gaseous InH2(OH)⁻, doublet, anion of: dihydrido(hydroxo)indium / ωB97X-D3(BJ) / highest Hirshfeld spin population on one terminal hydrogen atom bound to the central indium 0.08 / Hirshfeld spin population on the hydroxo ligand 0.07